Simulation summary

DFT-HSE06 run on TiGa3AlO8 (Cm, #8) finished: computed band gap = 4.34 eV